DFT results

Compound & Space group & System & Method & Remark & Result \\
\hline
La$_{2}$O$_{3}$(0001) (hexagonal, hydroxylated, 10.0 OH/nm²) & - & C atom (in C7H11NZr; bonded to H, 2 C and Zr; one of 5 alike) of the adsorbed product of the step O-H* + O-Zr(C5H5)(NMe2)2* → (O)2Zr(C5H5)(NMe2)* + HNMe2 (earlier: ZrCp(NMe2)3 binds at O-H and loses NMe2 as HNMe2), surface concentration Γ = 0.83 nm⁻² & r2SCAN on r2SCAN+rVV10 geometries & one of several forms of this termination; the surface is metastable, as it has a lower form; the product may have lower forms & ground-state Bader charge of C -0.12 e; max–min spread in initial-state C 1s chemical shifts among like atoms 0.13 eV \\
clean β-Si$_{3}$N$_{4}$(0001) surface & - & C atom (in C4H10AlO; bonded to 3 H and C; one of 2 alike) of the adsorbed product of the step AlMe2(OiPr) → AlMe(OiPr)* + Me*, surface concentration Γ = 0.67 nm⁻² & r2SCAN on r2SCAN+rVV10 geometries & the surface is metastable, as it has a lower form; the product may have lower forms & ground-state Bader charge of C 0.09 e; atoms-in-molecules (AIM) charge on C with the core vacancy present and its charge counted -1.10 e; number of electrons gained by the adsorbate on core-hole formation from Bader analysis, which overestimates the charge transfer 0.12; max–min spread in initial-state C 1s chemical shifts among like atoms 0.11 eV \\
α-cristobalite SiO$_{2}$(101), 4.9 Si-H nm⁻² & - & C atom (in C5H9O2; bonded to 3 H and C; one of 2 alike) of reacted acetylacetone (enol) (turned into C5H9O2 (with H from the slab, on Si)), surface concentration Γ = 0.61 nm⁻² & r2SCAN on r2SCAN+rVV10 geometries & other products may be lower & ground-state Bader charge of C 0.01 e; atoms-in-molecules (AIM) charge on C with the core vacancy present and its charge counted -1.09 e; number of electrons gained by the adsorbate on core-hole formation from Bader analysis, which overestimates the charge transfer 0.06 \\
clean Mo(110) surface & - & C atom (in C8H20N2Si; bonded to 3 H and C; 4.0 Å above the adsorbate-free surface's top heavy atom; one of 2 alike) of reacted SiH2(NEt2)2 (split into C8H21N2Si (on Mo) and H (on Mo)), surface concentration Γ = 0.65 nm⁻² & r2SCAN on r2SCAN+rVV10 geometries & other products may be lower & ground-state Bader charge of C 0.00 e; atoms-in-molecules (AIM) charge on C with the core vacancy present and its charge counted -1.11 e; number of electrons gained by the adsorbate on core-hole formation from Bader analysis, which overestimates the charge transfer 0.41; max–min spread in initial-state C 1s chemical shifts among like atoms 0.32 eV \\
clean Cu(111) surface & - & C atom (bonded to 2 H and C, and to 3 Cu of the surface) of intact adsorbed C2H5, surface concentration Γ = 1.14 nm⁻² & r2SCAN on r2SCAN+rVV10 geometries & - & ground-state Bader charge of C -0.35 e; atoms-in-molecules (AIM) charge on C with the core vacancy present and its charge counted -1.13 e; number of electrons gained by the adsorbate on core-hole formation from Bader analysis, which overestimates the charge transfer 0.64 \\
bare Pd(111) & - & C atom (in C2H5; bonded to 3 H and C; one of 2 alike) of reacted GaEt3 (split into C2H5Ga (on Pd) and 2 × C2H5 (on Pd)), coverage 0.95 per nm² & r2SCAN on r2SCAN+rVV10 geometries & other products may be lower & ground-state Bader charge of C -0.02 e; atoms-in-molecules (AIM) charge on C with the core vacancy present and its charge counted -1.12 e; number of electrons gained by the adsorbate on core-hole formation from Bader analysis, which overestimates the charge transfer 0.62 \\
hydroxylated (001) surface of monoclinic HfO$_{2}$ with 7.6 bridging OH groups per nm² & - & C atom (bonded to 3 H and C) of intact adsorbed EtSH, surface concentration Γ = 0.95 nm⁻² & r2SCAN on r2SCAN+rVV10 geometries & - & ground-state Bader charge of C 0.08 e; atoms-in-molecules (AIM) charge on C with the core vacancy present and its charge counted -1.07 e; number of electrons gained by the adsorbate on core-hole formation from Bader analysis, which overestimates the charge transfer 0.10 \\
bare Si(100), with buckled dimers (p(2×2)) & - & C atom (in C4H10N; bonded to 2 H, N and C; one of 2 alike) of reacted Ta(NtBu)(NEt2)3 (split into C12H29N3Ta (on Si) and C4H10N (on Si)), coverage 0.42 per nm² & r2SCAN on r2SCAN+rVV10 geometries & other products may be lower & ground-state Bader charge of C 0.47 e; atoms-in-molecules (AIM) charge on C with the core vacancy present and its charge counted -0.71 e; number of electrons gained by the adsorbate on core-hole formation from Bader analysis, which overestimates the charge transfer 0.19; max–min spread in initial-state C 1s chemical shifts among like atoms 0.11 eV \\
clean Rh(111) surface & - & C atom (in C4H10NSi; bonded to 2 H, N and C; one of 2 alike) of reacted SiH3(NEt2) (split into C4H10NSi (on Rh) and 3 × H (on Rh)), surface concentration Γ = 1.01 nm⁻² & r2SCAN on r2SCAN+rVV10 geometries & other products may be lower; the hole is probably overscreened in this small cell & atoms-in-molecules (AIM) charge on C with the core vacancy present and its charge counted -0.73 e; number of electrons gained by the adsorbate on core-hole formation from Bader analysis, which overestimates the charge transfer 0.56 \\
TiN(111) with NH adsorbed at 100% of the lattice positions that the next N atoms would occupy & - & C atom (in C4H10AlO; bonded to 3 H and Al) of the adsorbed product of the step N-H* + AlMe2(OiPr) → N-AlMe(OiPr)* + CH4, surface concentration Γ = 1.08 nm⁻² & r2SCAN on r2SCAN+rVV10 geometries & an idealized termination; the product may have lower forms & ground-state Bader charge of C -0.69 e \\
adsorbate-free Ge(100) with buckled Ge-Ge dimers in a p(2×2) arrangement & - & C atom (bonded to 3 H and Al; one of 2 alike) of intact adsorbed AlMe2(OiPr), surface concentration Γ = 0.78 nm⁻² & r2SCAN on r2SCAN+rVV10 geometries & - & ground-state Bader charge of C -0.69 e; atoms-in-molecules (AIM) charge on C with the core vacancy present and its charge counted -1.37 e; number of electrons gained by the adsorbate on core-hole formation from Bader analysis, which overestimates the charge transfer 0.17 \\
clean, distorted cubic TaN(100) surface & - & C atom (bonded to H, 2 C and Mg, and to Ta of the surface; C-C 1.57 to 1.63 Å, C-Mg 2.20 Å, C-surface Ta 2.38 Å; one of 2 alike) of intact adsorbed MgCp2, surface concentration Γ = 0.65 nm⁻² & r2SCAN on r2SCAN+rVV10 geometries & the thin slab distorts; the surface is metastable, as it has a lower form; partly dissociated, with a bond stretched by over 18% & ground-state Bader charge of C -0.50 e; atoms-in-molecules (AIM) charge on C with the core vacancy present and its charge counted -1.12 e; number of electrons gained by the adsorbate on core-hole formation from Bader analysis, which overestimates the charge transfer 0.66; max–min spread in initial-state C 1s chemical shifts among like atoms 0.16 eV \\
4H-SiC & - & point defect Au$_{Si}$, 4H polytype, charge -3, on the Si site with 4 C at 1.89 to 1.90 Å, atom: C with 3 Si at 1.80 Å and 1 Au at 2.18 Å, 2.2 Å from the defect & DFT-r2SCAN & - & ground-state Bader charge of C -2.48 e; C Bader charge variation ΔQ with respect to the perfect lattice 0.25 e \\
hydroxylated α-Al2O3(0001), with 15.3 bridging OH per nm² & - & C atom (in a molecule with no bond to the surface; bonded to 3 H and C; one of 3 alike) of intact adsorbed (3-aminopropyl)triethoxysilane, coverage 0.73 per nm² & r2SCAN on r2SCAN+rVV10 geometries & - & ground-state Bader charge of C -0.01 e; atoms-in-molecules (AIM) charge on C with the core vacancy present and its charge counted -1.10 e; number of electrons gained by the adsorbate on core-hole formation from Bader analysis, which overestimates the charge transfer 0.06; max–min spread in initial-state C 1s chemical shifts among like atoms 0.33 eV \\
fluorinated wurtzite ZnO(10-10), with 11.9 F per nm² & - & C atom (in C2H6Al; bonded to 3 H and Al) of reacted AlMe2Cl (split into C2H6Al (on F, O and Zn) and Cl (on Zn)), coverage 0.75 per nm² & r2SCAN on r2SCAN+rVV10 geometries & the surface is metastable, as it has a lower form; other products may be lower & ground-state Bader charge of C -0.77 e; atoms-in-molecules (AIM) charge on C with the core vacancy present and its charge counted -1.38 e; number of electrons gained by the adsorbate on core-hole formation from Bader analysis, which overestimates the charge transfer 0.16 \\
clean GaN(10$\bar{1}$0) surface & - & C atom (in C6O5W; bonded to O and W, and to N of the surface) of reacted W(CO)6 (split into C6O5W (on Ga and N) and O (on Ga)), surface concentration Γ = 1.01 nm⁻² & r2SCAN on r2SCAN+rVV10 geometries & other products may be lower & ground-state Bader charge of C 0.98 e \\
clean Co(0001) surface & - & C atom (bonded to 3 H and C) of intact adsorbed EtI, surface concentration Γ = 1.19 nm⁻² & r2SCAN on r2SCAN+rVV10 geometries & at best metastable, as a reacted form is lower; the hole is probably overscreened in this small cell & atoms-in-molecules (AIM) charge on C with the core vacancy present and its charge counted -1.13 e; number of electrons gained by the adsorbate on core-hole formation from Bader analysis, which overestimates the charge transfer 0.57 \\
Ru(0001), with a quarter layer of O in hcp hollows (2×2) & - & C atom (bonded to 4 C; one of 2 alike) of intact adsorbed 2,2,6,6-tetramethyl-3,5-heptanedione (enol), coverage 0.57 per nm² & r2SCAN on r2SCAN+rVV10 geometries & - & ground-state Bader charge of C 0.10 e; atoms-in-molecules (AIM) charge on C with the core vacancy present and its charge counted -1.00 e; number of electrons gained by the adsorbate on core-hole formation from Bader analysis, which overestimates the charge transfer 0.45; max–min spread in initial-state C 1s chemical shifts among like atoms 0.10 eV \\
hydroxylated ($\bar{1}$11) surface of monoclinic ZrO$_{2}$ with 4.5 bridging OH groups per nm² & - & C atom (bonded to H and 2 C; one of 5 alike) of intact adsorbed benzaldehyde, surface concentration Γ = 0.75 nm⁻² & r2SCAN on r2SCAN+rVV10 geometries & a bond of the surface opens & ground-state Bader charge of C -0.10 e; atoms-in-molecules (AIM) charge on C with the core vacancy present and its charge counted -1.24 e; number of electrons gained by the adsorbate on core-hole formation from Bader analysis, which overestimates the charge transfer 0.15; max–min spread in initial-state C 1s chemical shifts among like atoms 0.20 eV \\
TiO$_{2}$(001) (anatase, hydroxylated, terminal OH at 4.7 nm⁻²) & - & C atom (in C12H30N3Ti; bonded to 3 H and C; one of 6 alike) of the adsorbed product of the step O-H* + Ti(NEt2)4 → O-Ti(NEt2)3* + HNEt2, surface concentration Γ = 0.78 nm⁻² & r2SCAN on r2SCAN+rVV10 geometries & the real surface's full reconstruction is left out; the product may have lower forms & ground-state Bader charge of C 0.03 e; atoms-in-molecules (AIM) charge on C with the core vacancy present and its charge counted -1.09 e; number of electrons gained by the adsorbate on core-hole formation from Bader analysis, which overestimates the charge transfer 0.08; max–min spread in initial-state C 1s chemical shifts among like atoms 0.20 eV \\
clean Re(0001) surface & - & C atom (in C3H9Si; bonded to 3 H and Si; one of 2 alike) of the adsorbed product of the step SiMe3(NMe2) → SiMe3* + NMe2*, surface concentration Γ = 0.95 nm⁻² & r2SCAN on r2SCAN+rVV10 geometries & the product may have lower forms & ground-state Bader charge of C -0.69 e; atoms-in-molecules (AIM) charge on C with the core vacancy present and its charge counted -1.38 e; number of electrons gained by the adsorbate on core-hole formation from Bader analysis, which overestimates the charge transfer 0.58; max–min spread in initial-state C 1s chemical shifts among like atoms 0.33 eV \\
clean p(2×2)-reconstructed Si$_{0.5}$Ge$_{0.5}$(100) surface with asymmetric dimers & - & C atom (bonded to H, 2 C and Ru; one of 8 alike) of intact adsorbed RuCp2, surface concentration Γ = 0.82 nm⁻² & r2SCAN on r2SCAN+rVV10 geometries & one random arrangement of the alloy; partly dissociated, with a bond stretched by over 18%; less sure, as electrons probably drifted into a level that the hole pulls down & atoms-in-molecules (AIM) charge on C with the core vacancy present and its charge counted -1.23 e; number of electrons gained by the adsorbate on core-hole formation from Bader analysis, which overestimates the charge transfer 0.41 \\
clean NiSi(010) surface (indexed in Pnma with b as the shortest axis) & - & C atom (bonded to 3 H and Si; one of 2 alike) of intact adsorbed SiMe2Cl2, surface concentration Γ = 0.89 nm⁻² & r2SCAN on r2SCAN+rVV10 geometries & the thin slab distorts; the surface is metastable, as it has a lower form; at best metastable, as a reacted form is lower; the hole is probably overscreened in this small cell & atoms-in-molecules (AIM) charge on C with the core vacancy present and its charge counted -1.46 e; number of electrons gained by the adsorbate on core-hole formation from Bader analysis, which overestimates the charge transfer 0.31 \\
am-InGaZnO$_{4}$ with a surface OH concentration of 6.9 per nm² & - & C atom (bonded to 3 H and C; one of 4 alike) of intact adsorbed SiH2(NEt2)2, surface concentration Γ = 0.43 nm⁻² & r2SCAN on r2SCAN+rVV10 geometries & one small patch, and a learned potential made the glass; the surface is metastable, as it has a lower form; at best metastable, as a reacted form is lower; a bond of the surface opens & ground-state Bader charge of C 0.00 e; atoms-in-molecules (AIM) charge on C with the core vacancy present and its charge counted -1.12 e; number of electrons gained by the adsorbate on core-hole formation from Bader analysis, which overestimates the charge transfer 0.07; max–min spread in initial-state C 1s chemical shifts among like atoms 0.61 eV \\
bare Ta(110) & - & C atom (in C10H8Mg; bonded to H and 2 C, and to Ta of the surface; one of 2 alike) of reacted MgCp2 (split into C10H8Mg (on Ta) and 2 × H (on Ta)), coverage 0.81 per nm² & r2SCAN on r2SCAN+rVV10 geometries & other products may be lower & ground-state Bader charge of C -0.29 e; atoms-in-molecules (AIM) charge on C with the core vacancy present and its charge counted -1.25 e; number of electrons gained by the adsorbate on core-hole formation from Bader analysis, which overestimates the charge transfer 0.75; max–min spread in initial-state C 1s chemical shifts among like atoms 0.08 eV \\
clean NiAl(110) surface & - & C atom (bonded to 2 H, N and C) of intact adsorbed EtNH2, surface concentration Γ = 1.08 nm⁻² & r2SCAN on r2SCAN+rVV10 geometries & the hole is probably overscreened in this small cell & atoms-in-molecules (AIM) charge on C with the core vacancy present and its charge counted -0.78 e; number of electrons gained by the adsorbate on core-hole formation from Bader analysis, which overestimates the charge transfer 0.35 \\
TiAlN2 & I41/amd & interstitial C, most stable site, C takes a site of N and pushes that atom out, C next to 1 N, host N displaced off the lattice sites & DFT-r2SCAN & - & C Bader charge -0.85 e; carbon atomic volume V from Bader partitioning 8.7 Å3 \\
clean MgO(100) surface & - & C atom (bonded to 2 F and C, and to O of the surface) of intact adsorbed hexafluorobutadiene, surface concentration Γ = 0.71 nm⁻² & r2SCAN on r2SCAN+rVV10 geometries & at best metastable, as a reacted form is lower; less sure, as electrons probably drifted into a level that the hole pulls down & atoms-in-molecules (AIM) charge on C with the core vacancy present and its charge counted 0.51 e; number of electrons gained by the adsorbate on core-hole formation from Bader analysis, which overestimates the charge transfer 0.74 \\
clean Ti(0001) surface & - & C atom (in C2H5S; bonded to 3 H and C) of reacted EtSH (split into C2H5S (on Ti) and H (on Ti)), surface concentration Γ = 0.84 nm⁻² & r2SCAN on r2SCAN+rVV10 geometries & other products may be lower & ground-state Bader charge of C -0.03 e; atoms-in-molecules (AIM) charge on C with the core vacancy present and its charge counted -1.14 e; number of electrons gained by the adsorbate on core-hole formation from Bader analysis, which overestimates the charge transfer 0.48 \\
clean Pt(111) surface & - & C atom (in C2H5; bonded to 3 H and C; one of 2 alike) of reacted AlEt3 (split into C2H5Al (on Pt) and 2 × C2H5 (on Pt)), surface concentration Γ = 0.94 nm⁻² & r2SCAN on r2SCAN+rVV10 geometries & other products may be lower & ground-state Bader charge of C -0.02 e; atoms-in-molecules (AIM) charge on C with the core vacancy present and its charge counted -1.12 e; number of electrons gained by the adsorbate on core-hole formation from Bader analysis, which overestimates the charge transfer 0.53 \\
ZrSi$_{2}$ & Cmcm & C interstitial migration, rate-limiting saddle point for migration along [001], 2 Si + 1 Zr around C, Si host atoms displaced from ideal positions & DFT-r2SCAN & - & C Bader charge -2.08 e; carbon atomic volume V from Bader partitioning 13.6 Å3 \\
CoSi$_{2}$(111) (bare, Si-Co-Si termination) & - & C atom (in CH3; bonded to 3 H, and to Si of the surface) of reacted AlMeCl2 (split into AlCl2 (on Co) and CH3 (on Si)), surface concentration Γ = 0.91 nm⁻² & r2SCAN on r2SCAN+rVV10 geometries & other products may be lower & ground-state Bader charge of C -0.78 e; atoms-in-molecules (AIM) charge on C with the core vacancy present and its charge counted -1.38 e; number of electrons gained by the adsorbate on core-hole formation from Bader analysis, which overestimates the charge transfer 0.45 \\